Computed values

formula	space group	functional	DOS near EF (about ±0.2 eV) [states/eV per atom]	average Fermi velocity [10⁵ m/s]	isotropic shear modulus μ (Hill approximation) [GPa]	Hill Young's modulus EH [GPa]
orthorhombic Mo2Nb	Fmmm	PBEsol	0.538	7.848	104.0	273.6